Within MS2, IrPtNi4Al6 (space group I4mm, No. 107) is found to have a calculated Eg of 0.00 eV.

InBiS2 (space group R-3m, No. 166) was studied in AM05, where its calculated Eg equals 0.00 eV.

Within DD-RSH-CAM, InAl3PAs3 (space group Pmm2, No. 25) (-2.4% uniaxial deformation along [001], cell otherwise fixed) is found to have a calculated Eg of 1.98 eV.

HgZr2Mo (space group P4/mmm, No. 123) (with the lattice vectors of MgZr2Mo) was studied in PBEsol+SOC, where its calculated Eg equals 0.00 eV.

ZrRh6Al (space group P4/mmm, No. 123) ((001) in-plane biaxial strain of +2%) was studied in DFT (r2SCAN), where its calculated Eg equals 0.00 eV.

Within DFT (PBEsol), TiNiSi3 (space group Cmmm, No. 65) (with the lattice vectors of ZrNiSi3) is found to have a calculated Eg of 0.00 eV.

Within rev-vdW-DF2, TiPt2S5Se (space group Cm, No. 8) ([100] axis strained uniaxially by +0.75%) is found to have a calculated Eg of 0.54 eV.

Within DFT-LDA, CuAl2Se4 (space group R-3m) is found to have a calculated Eg of 0.00 eV.